{"formula": "Ga5P2AsSb2", "sg": "Imm2, orthorhombic", "xc": "r²SCAN", "formation energy [eV/atom]": -0.33}
{"formula": "PbGe2Se3", "sg": "P21/m, monoclinic", "xc": "WC", "remark": "doubtful: it includes the strain energy of another functional's geometry", "formation energy [eV/atom]": -0.27}